{"formula": "orthorhombic RbKLiTiOF₅", "sg": "Imm2, #44", "xc": "v2-sregTM", "directionally averaged hole effective mass (harmonic mean) [m₀]": 3.441}
{"formula": "rhombohedral Cu₃NbSe₃Te", "sg": "R3m, #160", "xc": "DFT (r2SCAN)", "directionally averaged hole effective mass (harmonic mean) [m₀]": 0.542}
{"formula": "hexagonal RbScPH", "sg": "P6₃mc, #186", "xc": "mBEEF", "remark": "doubtful", "directionally averaged hole effective mass (harmonic mean) [m₀]": 2.217}
{"formula": "tetragonal MgHg₃S₄", "sg": "I4̄2m, #121", "xc": "DFT (r2SCAN)", "directionally averaged hole effective mass (harmonic mean) [m₀]": 0.266}
{"formula": "monoclinic Sc₈S₅O₇", "sg": "C2, #5", "xc": "DFT (r2SCAN)", "remark": "doubtful", "directionally averaged hole effective mass (harmonic mean) [m₀]": 0.832}
{"formula": "monoclinic Bi₂TaNbO₈", "sg": "C2, #5", "xc": "SG4", "directionally averaged hole effective mass (harmonic mean) [m₀]": 0.702}
{"formula": "Fr2Tl2IBr3", "sg": "Pm", "xc": "hybrid DFT (HSE06)", "remark": "doubtful", "directionally averaged hole effective mass (harmonic mean) [m₀]": 1.188}
{"formula": "tetragonal CsAgS", "sg": "P4/nmm, #129", "xc": "DFT (PBEsol)", "remark": "doubtful", "directionally averaged hole effective mass (harmonic mean) [m₀]": 0.781}
{"formula": "cubic BaGa₂O₄", "sg": "Fd3̄m, #227", "xc": "LMBJ", "directionally averaged hole effective mass (harmonic mean) [m₀]": 2.391}
{"formula": "Sb4Se4BrCl3", "sg": "Cm", "xc": "r2SCAN+D3(BJ)-ATM", "directionally averaged hole effective mass (harmonic mean) [m₀]": 0.953, "formation energy referenced to the P63mc phases of SbSeCl and SbSeBr [meV atom⁻¹]": 0.740}
{"formula": "tetragonal NaGaSiO₄", "sg": "I4̄, #82", "xc": "DFT (r2SCAN)", "remark": "doubtful", "directionally averaged hole effective mass (harmonic mean) [m₀]": 2.989}
{"formula": "tetragonal LuScV₂O₈", "sg": "I4̄, #82", "xc": "hybrid DFT (HSE06)", "remark": "doubtful", "directionally averaged hole effective mass (harmonic mean) [m₀]": 2.013}